{"compound": "Cs4TlPb3F12", "space_group": "Im-3m", "method": "r²SCAN", "mean Bader charge on cesium atoms [e]": 0.92, "mean Bader charge on thallium atoms [e]": 1.26, "mean Bader charge on lead atoms [e]": 1.60, "mean Bader charge on fluorine atoms [e]": -0.81}